According to r²SCAN+D4, the (021) surface of ScSe5 (space group Cmcm) has a work function Φ of 5.07 eV.
At the r2SCAN level, Ta₃SiN₂ (space group P6₃/mmc) shows a formation energy per atom of -0.70 eV/atom.
At the r2SCAN level, a (201̄)-oriented ReGe₂ surface (space group C2/m) shows an E_surf of 1.29 J/m2.
At the DD-r²SCANH with spin-orbit coupling level, Sr3Sn2O7 (space group Cmc21) shows a computed band gap of 5.43 eV.
According to r²SCAN+U, rutile-type CrO₂ has a formation energy per atom of -2.08 eV/atom. Experiment gives it a formation enthalpy of -596.2 kJ/mol (298 K).
According to r²SCAN+U, with HSE06's ε∞, MnZrO₃ (space group R3c) has a highest zone-centre phonon wavenumber with the longitudinal-optical (LO) correction of 735 cm-1.
According to r²SCAN+U, MnFe₃Nb₈O₂₄ (space group P2) has a bulk modulus B of 154 GPa.
At the r2SCAN level, Ba₂Au₃ (space group Cmcm) shows a computed band gap of 0.00 eV.